| formula | system | theory | remark | quadrupolar coupling C_Q(²H) [MHz] | η_Q |
|---|---|---|---|---|---|
| non-crystalline In-Ga oxide of metal composition In:Ga = 1:2 | H atom (neighbours Ga at 1.59 Å (which has 4 O); nearest O at 2.41 and 2.52 Å; H at 2.29 Å) at an O vacancy holding two H (charge 0; as two H on metals; the missing O was bonded to 3 Ga; nearest metals Ga at 1.9 Å, Ga at 2.3 Å, Ga at 2.4 Å, Ga at 2.9 Å and Ga at 3.0 Å) | HSE06 on r2SCAN geometries | such values missed their lab check, which had only other elements; a learned potential made the glass | 0.063 | 0.25 |
| non-crystalline In-Zn oxide of metal composition In:Zn = 1:2 | H atom (neighbours Zn at 1.87 Å (which has 3 O), In at 1.92 Å (5 O), Zn at 1.93 Å (4 O); nearest O at 2.52 and 2.63 Å) at interstitial H (charge -1; as H on metal; nearest metals Zn at 1.9 Å, In at 1.9 Å, Zn at 1.9 Å, Zn at 3.2 Å and Zn at 3.2 Å) | LAK on r2SCAN geometries | such values missed their lab check, which had only other elements; a learned potential made the glass; usually not the lowest form at this charge; includes a lasting rearrangement of the glass; the sign means little, as η is near 1 | 0.033 | 0.92 |
| amorphous indium gallium zinc oxide with an atomic ratio of In:Ga:Zn = 1:4:1 | H atom (neighbours Zn at 1.65 Å (which has 4 O), Zn at 1.69 Å (3 O); nearest O at 2.41 and 2.65 Å) at interstitial H (charge -1; as H on metal; nearest metals Zn at 1.7 Å, Zn at 1.7 Å, Ga at 2.6 Å, Ga at 3.1 Å and In at 3.3 Å) | HSE06 on r2SCAN geometries | such values missed their lab check, which had only other elements; a learned potential made the glass; usually not the lowest form at this charge; the sign means little, as η is near 1 | -0.045 | 0.94 |
| amorphous indium gallium zinc oxide with an atomic ratio of In:Ga:Zn = 2:3:1 | H atom (of a hydroxyl; nearest O at 0.982 and 1.80 Å; its O has Ga at 1.91 Å (which has 4 O), In at 2.25 Å (5 O), Zn at 2.45 Å (5 O)) at interstitial H (charge +1; as a hydroxyl; nearest metals Ga at 2.5 Å, In at 2.7 Å, In at 2.9 Å, Zn at 3.1 Å and Ga at 3.1 Å) | r²SCAN | such values missed their lab check, which had only other elements; a learned potential made the glass | 0.237 | 0.07 |
| amorphous indium gallium zinc oxide with an atomic ratio of In:Ga:Zn = 5:1:3 | H atom (neighbours In at 1.96 Å (which has 5 O), In at 1.96 Å (5 O); nearest O at 2.57 and 2.61 Å) at interstitial H (charge -1; as H on metal; nearest metals In at 2.0 Å, In at 2.0 Å, Zn at 2.6 Å, Zn at 3.0 Å and Ga at 3.2 Å) | LAK on r2SCAN geometries | such values missed their lab check, which had only other elements; a learned potential made the glass; usually not the lowest form at this charge | 0.051 | 0.25 |
| low-density a-InGaZnO4 model with ρ = 4.75 g·cm⁻³ | H atom (neighbours Ga at 1.62 Å (which has 3 O), Zn at 1.90 Å (3 O); nearest O at 2.66 and 2.79 Å) at an O vacancy holding two H (charge 0; as two H on metals; the missing O was bonded to 1 In and 3 Zn; nearest metals Zn at 1.8 Å, In at 1.9 Å, Zn at 2.0 Å, Zn at 3.2 Å and Zn at 3.2 Å) | LAK on r2SCAN geometries | such values missed their lab check, which had only other elements; a learned potential made the glass; includes a lasting rearrangement of the glass | 0.081 | 0.06 |
| amorphous indium gallium zinc oxide with an atomic ratio of In:Ga:Zn = 2:1:3 | H atom (neighbours In at 1.79 Å (which has 5 O); nearest O at 2.84 and 2.88 Å) at an O vacancy holding one H (charge -1; as H on metal; the missing O was bonded to 3 In; nearest metals In at 2.1 Å, In at 2.6 Å, In at 2.6 Å, Ga at 2.6 Å and Ga at 3.1 Å) | LAK on r2SCAN geometries | such values missed their lab check, which had only other elements; a learned potential made the glass; the structure isn't a minimum in HSE06; it may ionize in a larger cell; metals trap two of the electrons, and in HSE06 such forms are almost never as stable as charge +1 | 0.053 | 0.01 |
| amorphous In-Ga oxide (In:Ga = 1:5) | H atom (neighbours Ga at 1.71 Å (which has 4 O), In at 1.80 Å (4 O); nearest O at 2.25 and 2.37 Å) at interstitial H (charge -1; as H on metal; nearest metals Ga at 1.7 Å, In at 1.8 Å, Ga at 2.3 Å, In at 2.8 Å and Ga at 3.6 Å) | HSE06 on r2SCAN geometries | such values missed their lab check, which had only other elements; a learned potential made the glass; usually not the lowest form at this charge | 0.076 | 0.28 |
| amorphous In-Ga-Zn oxide (In:Ga:Zn = 4:1:1) | H atom (of a hydroxyl; nearest O at 1.023 and 1.56 Å; its O has Ga at 1.98 Å (which has 4 O), Zn at 2.05 Å (4 O), In at 2.23 Å (6 O)) at interstitial H (charge +1; as a hydroxyl; nearest metals Zn at 2.4 Å, Ga at 2.5 Å, In at 2.6 Å, In at 2.8 Å and In at 2.9 Å) | r²SCAN | such values missed their lab check, which had only other elements; a learned potential made the glass | 0.143 | 0.07 |
| amorphous indium gallium zinc oxide with an atomic ratio of In:Ga:Zn = 3:2:1 | H atom (neighbours Ga at 1.65 Å (which has 3 O), Zn at 1.75 Å (3 O); nearest O at 2.54 and 2.62 Å) at an O vacancy holding two H (charge 0; as two H on metals; the missing O was bonded to 2 In, 1 Ga and 1 Zn; nearest metals Zn at 1.7 Å, Ga at 2.0 Å, In at 2.8 Å, In at 2.8 Å and In at 3.2 Å) | HSE06 on r2SCAN geometries | such values missed their lab check, which had only other elements; a learned potential made the glass; includes a lasting rearrangement of the glass | 0.090 | 0.07 |
| non-crystalline In-Zn oxide of metal composition In:Zn = 1:3 | H atom (neighbours Zn at 1.65 Å (which has 4 O), Zn at 1.68 Å (3 O); nearest O at 2.53 and 2.75 Å) at an O vacancy with one H 3.7 Å away (charge -1; as H on metal; the missing O was bonded to 4 Zn; the metals nearest to the vacant site are Zn at 1.3 Å, Zn at 1.7 Å, Zn at 1.7 Å, Zn at 2.8 Å and In at 3.3 Å) | r²SCAN | such values missed their lab check, which had only other elements; a learned potential made the glass; it may ionize in a larger cell; metals trap two of the electrons, and in HSE06 such forms are almost never as stable as charge +1; includes a lasting rearrangement of the glass | 0.064 | 0.43 |
| amorphous In-Ga-Zn oxide (In:Ga:Zn = 1:3:6) | H atom (neighbours Zn at 1.65 Å (which has 3 O), Zn at 1.68 Å (3 O); nearest O at 2.76 and 2.85 Å) at an O vacancy holding one H (charge +1; as H on metal; the missing O was bonded to 1 In, 1 Ga and 2 Zn; nearest metals Zn at 1.9 Å, Zn at 2.0 Å, Ga at 2.4 Å, In at 2.4 Å and Zn at 2.9 Å) | HSE06 on r2SCAN geometries | such values missed their lab check, which had only other elements; a learned potential made the glass | 0.090 | 0.08 |
| amorphous form of In2O3 | H atom (of a hydroxyl; nearest O at 0.971 and 2.04 Å; its O has In at 2.24 Å (which has 5 O), In at 2.33 Å (6 O), In at 2.34 Å (6 O)) at interstitial H (charge -1; as a hydroxyl; nearest metals In at 2.5 Å, In at 2.6 Å, In at 2.6 Å, In at 2.7 Å and In at 3.0 Å) | r²SCAN | such values missed their lab check, which had only other elements; a learned potential made the glass; it may ionize in a larger cell; metals trap two of the electrons, and in HSE06 such forms are almost never as stable as charge +1; includes a lasting rearrangement of the glass | 0.284 | 0.03 |
| non-crystalline In-Zn oxide of metal composition In:Zn = 2:1 | H atom (neighbours In at 1.87 Å (which has 5 O), In at 1.94 Å (5 O); nearest O at 2.45 and 2.67 Å) at an O vacancy holding two H (charge +2; as one H on metal and a hydroxyl; the missing O was bonded to 4 In; nearest metals In at 1.9 Å, In at 2.0 Å, In at 2.4 Å, In at 2.6 Å and In at 3.3 Å) | LAK on r2SCAN geometries | such values missed their lab check, which had only other elements; a learned potential made the glass; includes a lasting rearrangement of the glass | 0.064 | 0.14 |
| amorphous indium gallium zinc oxide with an atomic ratio of In:Ga:Zn = 10:1:1 | H atom (of a hydroxyl; nearest O at 0.986 and 1.68 Å; its O has In at 2.13 Å (which has 5 O), In at 2.16 Å (6 O)) at interstitial H (charge -1; as a hydroxyl; nearest metals In at 2.4 Å, In at 2.5 Å, In at 2.7 Å, In at 2.9 Å and Ga at 3.2 Å) | LAK on r2SCAN geometries | such values missed their lab check, which had only other elements; a learned potential made the glass; it may ionize in a larger cell; metals trap two of the electrons, and in HSE06 such forms are almost never as stable as charge +1; includes a lasting rearrangement of the glass | 0.225 | 0.08 |
| non-crystalline Ga-Zn oxide of metal composition Ga:Zn = 2:1 | H atom (neighbours Ga at 1.56 Å (which has 3 O); nearest O at 2.66 and 2.70 Å) at an O vacancy holding one H (charge +1; as H on metal; the missing O was bonded to 3 Ga; nearest metals Ga at 1.6 Å, Ga at 2.7 Å, Ga at 3.2 Å, Ga at 3.4 Å and Zn at 3.4 Å) | HSE06 on r2SCAN geometries | such values missed their lab check, which had only other elements; a learned potential made the glass | 0.073 | 0.09 |